Compound & Space group & System & Method & Result \\
\hline
rhombohedral In$_{7}$Te$_{10}$ & R32 & +0.75% biaxial strain in the (0001) plane & DFT (r2SCAN) & energy relative to the unstrained cell 0.326 meV/atom; mean in-plane stress, positive in tension 0.209 GPa \\
triclinic C$_{11}$H$_{20}$N$_{2}$Se$_{3}$ & P1 & - & M06-2X & calculated band gap 5.23 eV \\
WMoCo2 & P4/mmm & - & DFT (PBEsol) & volume 12.6 Å³ per atom \\
trigonal ZnBiP & P3m1 & - & rVV10 & volume 22.6 Å³ per atom \\
orthorhombic Rh$_{2}$ZnPdBi$_{8}$ & Pmmm & - & DFT (PBEsol) & volume 25.4 Å³ per atom \\
monoclinic SnIBr$_{2}$ & C2/m & -2% biaxial strain in the (001) plane & r2SCAN+D3(BJ) & volume 41.5 Å³ per atom \\
rhombohedral Ba$_{4}$SbO$_{6}$ & R-3c & - & hybrid DFT (HSE06) & elastic constant C33 138.5 GPa; elastic constant C44 25.09 GPa; Poisson's ratio (Hill average) 0.298; longitudinal speed of sound in a polycrystal 4.216 km/s; transverse speed of sound in a polycrystal 2.263 km/s; elastic Debye temperature 283.9 K \\
orthorhombic PbSiGe$_{2}$ & Amm2 & -1.6% uniaxial strain along [100] & hybrid DFT (HSE06) & density of states within about 0.2 eV of the Fermi level 0.045 states/eV per atom \\